Simulation summary

crystal	symmetry	system	expt.	method	remark	result
K2InBiI6	Fm-3m	-	-	PET-OMAD-S (machine-learned potential)	without LO-TO splitting	highest phonon wavenumber at q = 0 (without LO–TO splitting) 105 1/cm
Hf3N4	I-43d	ε_biax = +2.4% in the (001) plane	unstrained Hf3N4 (cubic Th3P4 type, I-43d): band gap = 1.8 eV (nearly direct; spectroscopy combined with theory, soft X-ray spectroscopy)	HSE06@PBE	-	theoretical minimum direct energy gap 3.023 eV
BaSrZrSnO6	F-43m	-	-	DFT-PBEsol	-	theoretical VBM–CBM gap 4.28 eV
Bi2Te3	-	nanosheet	-	DFT (LDA)	-	EA 4.61 eV